DFT results

Ta4MoS10 (Cm), sheet, 2 layers by PBE+D3(BJ) => electronic density of states near the Fermi level (within about 0.2 eV) 0.496 states/eV per atom
NiCu5 (C2/m) by DFT-LDA => electronic density of states near the Fermi level (within about 0.2 eV) 0.401 states/eV per atom
(11-20) NbMo2CN2 surface (P3m1), 8.8-Å-thick slab by DFT (r2SCAN) => electronic density of states near the Fermi level (within about 0.2 eV) 0.396 states/eV per atom
TiNbN2 (P-6m2), (11-20) surface, 4.4 Å film by PW91 => electronic density of states near the Fermi level (within about 0.2 eV) 0.753 states/eV per atom
HfSnSe4 (P2/m), ultrathin sheet, 2 ML by DFT (r2SCAN) => electronic density of states near the Fermi level (within about 0.2 eV) 0.161 states/eV per atom
SnSi2CGe2 (Imm2) by DFT (PBEsol) => electronic density of states near the Fermi level (within about 0.2 eV) 0.025 states/eV per atom
Hf4PtCd, thin film exposing the (100) face, thickness ≈ 12 Å, indexed as {001} in the underlying tetragonal cell, Zr substituted for the outermost Hf by DFT (PBE) => electronic density of states near the Fermi level (within about 0.2 eV) 1.251 states/eV per atom
(110) rock-salt titanium mononitride surface (Fm-3m), 7.4-Å-thick slab by DFT (PBE) => electronic density of states near the Fermi level (within about 0.2 eV) 0.508 states/eV per atom